DFT results

According to BEEF-vdW on rev-vdW-DF2 geometries, an ordered monolayer of the phosphonic acid C12H24F3O3P (R-PO(OH)2 → RPO3H* + ½ H2, R = 12,12,12-trifluorododecyl) on pristine Al(111) (4.15 molecules per nm², 2 per cell) (remark: not checked against measurements; a thicker slab binds a little more weakly) has an energy change per molecule on reaction of the gas with the uncoated surface (negative if energy is released) of -3.03 eV.

At the B3LYP-D4/C-PCM with no outer waters level, [Pt(C2O4)(OH)2(H2O)2] in water (octahedral, singlet, ligand bound by 2 carboxyl O; ligand, in any protonation state: oxalate) shows a r(O–H) for the most positive H of 0.978 Å, an E_ZPE of 278.3 kJ mol⁻¹ and a coordination number of the Pt center of 6.

At the PBEsol level, the band of the O-H stretch of weakly hydrogen-bonded OH bonded to Si (the higher in wavenumber of 2 such; 2 modes per cell) at the reacting site before the step O-H* + Hf(MeCp)2Me(OMe) → O-Hf(MeCp)2Me* + MeOH on (101) surface of α-cristobalite SiO2 with 4.9 Q³ silanols/nm² (1.6 nm² cell) (remark: such values missed their lab check in r2SCAN+rVV10) shows an intensity-weighted mean harmonic frequency of 3587 cm^-1.

According to HSE06 ΔSCF, an O atom (bonded to 3 Hf at 2.03 to 2.24 Å; 2.5 Å from the defect's centre; 3.3 Å into the amorphous HfO2 from the interface) at an O vacancy (charge 0; 1.9 Å into the amorphous HfO2 from the interface) in a stack of amorphous InGaZnO4 with an amorphous HfO2 overlayer (remark: atoms' shifts narrowly missed their lab check; one small model of the interface; includes a wider rearrangement of the stack; atoms move off their sites; the carrier is trapped on other atoms nearby) has an O 1s core-level shift with respect to the mean binding energy in the interior of a-HfO2 without the defect of -0.27 eV.

At the ωB97M-V/SMD//B3LYP-D4 level, the aqueous cleavage of the Sn-O bond of Sn(CH3)(OH)2-OSn(OH)2CH3 (a cluster model of a tin-oxo resist) by oxalic acid (3 further explicit waters, etchant at 1 mol/L, a path on which the metal first binds the new group) (remark: this method missed its lab check; the metal has fewer neighbors than in many solids, so may react far more easily than its film; the metal may hold too few waters; ωB97M-V's barriers on metals are below measured ones; forms with a further bridge, which can be much lower, were left out) shows a gas-phase electronic contribution to ΔG‡ at 25 °C of -23.3 kJ mol⁻¹, a continuum solvation term of the activation Gibbs energy ΔG‡ at 25 °C of 59.0 kJ mol⁻¹, a ZPE correction to the activation free energy at 25 °C of -2.7 kJ mol⁻¹, a thermal enthalpy contribution to the Gibbs free energy of activation at 25 °C of 0.4 kJ mol⁻¹ and a −TΔS‡ at 25 °C of -1.9 kJ mol⁻¹.

According to PBEsol on r²SCAN geometries, an extra iridium atom in amorphous hydrogenated silicon carbide (a-SiC:H) with H content of 42% (Fermi level at mid-gap) (remark: not checked against measurements; the glass is a bond-switching model; no lower charge was tried) has a charge state with the lowest formation energy of -1 e.

At the HISS level, the complex formed by Se on a lattice site and Sn on a lattice site (SeSi–SnSi) in c-elemental silicon (net spin 1 μB at charge +1 and 0 μB at charge 0) (remark: such values missed their lab check) shows an E_rel (q = +1, from the q = 0 geometry) of 0.02 eV, a S_HR in charge state +1, from the geometry of charge state 0 of 0.52, a 1D effective phonon energy ħΩ, charge +1, +1/0 CCD of 34 meV, an E_rel (q = 0, from the q = +1 geometry) of 0.02 eV, a S_HR in charge state 0, from the geometry of charge state +1 of 0.50 and a 1D effective phonon energy ħΩ, charge 0, +1/0 CCD of 33 meV.

At the r²SCAN+rVV10 on rescaled r²SCAN geometries level, I in an interstitial position (I_i) in wolfram (space group #223) (most stable site, I next to 9 W, host W displaced off the lattice sites, I taken from I2 gas) (remark: not checked against measurements; the small cell strains the interstitial, raising its energy) shows a solution energy without ZPE correction of 11.94 eV and an energy of solution corrected for zero-point vibrations using r2SCAN frequencies of 11.97 eV.

At the r²SCAN+rVV10//rev-vdW-DF2 level, CH2CNH adsorbed on the (010) surface of NiSi with mixed Ni/Si termination (lattice parameters b < a < c) (remark: the same calculation in rev-vdW-DF2 missed its lab check) shows an adsorption energy, with more negative values meaning stronger binding of -3.26 eV and a ΔE_f (vs. CH4(g), NH3(g), H2(g)) of 1.52 eV.

At the HSE06 on r²SCAN+rVV10 geometries level, Mg/Mo co-substituted wurtzite AlN with cation-site fractions of 37.5% Mg and 12.5% Mo (stress-free, one quasi-random Al24Mg18Mo6N48 cell, uniform polarization reversal through the layered hexagonal structure) (remark: an electronic state is unsure; a structure has almost no gap, so the k-mesh may be too coarse; a structure wasn't relaxed in its final electronic state) shows a calculated electronic band gap (at the transition state) of 0.4 eV.

At the HSE06 at r²SCAN's lattice level, an Al-for-Ga substitution (AlGa) in α-gallium mononitride (charge 0, C3v symmetry, local vibrational mode: the highest of 2, 2-fold degenerate, in a phonon gap) (remark: its lab check passed, but had no case like this) shows a harmonic vibrational frequency of 396 cm^-1.

At the TASK level, an O vacancy near the interface between monoclinic ZrO2(001) and amorphous SiO2, ZrO2 on top (1.8 Å into the monoclinic ZrO2 from interface 2, at a site bonded to 3 Zr) (remark: one site in one model; the same calculation in HSE06 missed its lab check) shows an ε(+1/0) − E_VBM (monoclinic ZrO2) of 3.84 eV, an ε(0/-1) − E_VBM (monoclinic ZrO2) of 4.79 eV and an ε(-1/-2) − E_VBM (monoclinic ZrO2) of 4.81 eV.

At the HSE06 level, the complex formed by a Mg-for-Hf substitution and an Y-for-Hf substitution (MgHf–YHf) in ferroelectric orthorhombic hafnium(IV) oxide (in its lowest form at each charge) (remark: not checked against measurements) shows an Ω_rel at q = 0 of 7.7 Å^3.

According to ωB97M-V//ωB97X-D3(BJ), the gas-phase ligand exchange via proton transfer Co(CH2CHCH2)(CO)3 + HN(CH3)2 → Co(N(CH3)2)(CO)3 + CH3CHCH2 (remark: this method missed its lab check on transition metals' reaction enthalpies; a ground state's spin is unsure) has a heat of reaction ΔH at 298 K of 53.0 kJ mol⁻¹, a molar Gibbs energy change on reaction at 100 °C and a pressure of 1 bar of 34.4 kJ mol⁻¹, a molar Gibbs energy change on reaction at 200 °C and a pressure of 1 bar of 30.0 kJ mol⁻¹, a molar Gibbs energy change on reaction at 300 °C and a pressure of 1 bar of 25.6 kJ mol⁻¹ and a molar Gibbs energy change on reaction at 400 °C and a pressure of 1 bar of 21.2 kJ mol⁻¹.

According to rev-vdW-DF2, CoCp(CO)2 adsorbed on bare TiN(111), ending in Ti (coverage 1.08 per nm², intact) (remark: partly dissociated, with a bond stretched by over 18%) has a d_min(Co_ads-Ti_surf) of 2.47 Å.

At the PBEsol ΔSCF on r²SCAN+rVV10 geometries level, a C atom (bonded to 2 H, N and C; one of 4 alike) of intact adsorbed Zr(NEtMe)4 on amorphous Al2O3 with 7.2 OH groups/nm² (coverage 0.45 per nm²) (remark: its lab check passed, but had no case like this; one small patch, and a learned potential made the glass; the surface is metastable, as it has a lower form; at best metastable, as a reacted form is lower; a bond of the surface opens) shows an E_B(C 1s) (adsorbate-free surface E_vac = 0, calibrated to one experimental line) of 290.70 eV.

According to optB86b-vdW on r²SCAN geometries, Cd migration by the vacancy mechanism in NbN (space group P-6m2) (on N's site, paired with a vacancy of N) (remark: not checked against measurements; an upper bound; a structure wasn't relaxed in its final electronic state; activation energies built on it missed their lab check) has a migration barrier within the (001) plane of 2.79 eV, an upper bound on the migration barrier for three-dimensional diffusion of 4.19 eV and an E_saddle,max (solute hops) − E_min (solute–vacancy pair) of 1.30 eV.

At the r2SCAN level, BP (F-43m) with 3.12% of the P atoms replaced by Se (1.3×10²¹ cm⁻³) (periodic array of neutral dopants, at the undoped r2SCAN lattice, no spin-orbit coupling) (remark: the same calculation in HSE06 missed its lab check) shows an optical effective mass of the undoped host in the rigid-band approximation at the same electron concentration of 0.414 mₑ and a ħω_p (unscreened, undoped host in the RBA, equal electron density) of 2.11 eV.

At the RPBE + defect scattering theory level, a single additional Al atom in AlCu3 (space group #59) (having taken the site of one Cu, which it pushed off, with the a axis shorter than b) (remark: not checked against measurements; may not be converged with the cell's size; a host atom left its site as it relaxed; may depend on the cell's size; another form has nearly the same energy) shows an average residual resistivity per at.% over crystal directions, dilute limit of 7.60 μΩ cm per at.%.

At the ωB97X-D3(BJ) level, an intermediate of the gas-phase ligand exchange AlH(CH3CH(CH3)O)(CH3) + AlH3 → AlH2(CH3CH(CH3)O) + AlH2(CH3) (singlet, with both the old and the new bonds) shows an entropy difference ΔS vs. free reactants (298 K, 1 bar) of -164.2 J/(mol K), an aluminum–aluminum distance for the additional bond joining the two reactants of 2.57 Å, an Al–Al Mayer bond order (additional bond between the reactants) of 0.31 and a net Hirshfeld charge on the first reactant moiety of 0.06 e.

According to LAK on r²SCAN geometries, an O atom (bonded to 2 In and 2 Zn; 2.80 Å from the defect) at an O vacancy (charge +2; the missing O was bonded to 2 In, 1 Ga and 1 Zn; nearest metals Ga at 2.1 Å, Zn at 2.4 Å, In at 2.4 Å, In at 2.7 Å and Ga at 3.0 Å) in In-Ga-Zn oxide (amorphous, 2:1:2 metal atomic ratio) (remark: such values missed their lab check; a learned potential made the glass; includes a lasting rearrangement of the glass) has a ¹⁷O C_Q of -2.16 MHz.

According to LAK on r²SCAN geometries, a Ga atom (neighbours O at 1.81, 1.88 and 1.94 Å; H at 1.53 Å; nearest metal Ga at 3.04 Å; 1.53 Å from the defect) at an O vacancy holding two H (charge 0; as two H on metals; the missing O was bonded to 2 Ga; nearest metals Ga at 1.7 Å, Ga at 1.9 Å, Ga at 2.6 Å, In at 3.4 Å and In at 3.5 Å) in amorphous indium gallium oxide with an atomic In:Ga ratio of 1:2 (remark: such values missed their lab check; a learned potential made the glass; includes a lasting rearrangement of the glass) has a ⁷¹Ga QCC (C_Q) of -33.2 MHz and an EFG asymmetry parameter η of 0.75.

According to r²SCAN on HSE06 geometries, the complex formed by a Ga-for-Mg substitution and a Mg vacancy defect (GaMg–VMg) in rocksalt magnesium monoxide (charge +2, spin 3/2, about C2v symmetry, nucleus: Mg with 6 O at 2.03 to 2.20 Å, 4.78 Å from the atom with the most spin, mean of 2 alike) (remark: the isotropic part lacks core polarization) has an A_iso(²⁵Mg) of 1.15 MHz and a b(²⁵Mg) = (A∥ − a)/2 of -0.19 MHz.

At the PBEsol on rescaled r²SCAN geometries level, a free-standing 0.78 nm thick (10-11) film of NbSi2 (space group P6222) (20 atomic layers, both faces Si-terminated and cut 0.67 Å above the next Si layer) (remark: this method missed its lab check on elements' work functions; partly reconstructed from the ideal cut) shows a WF of 4.98 eV.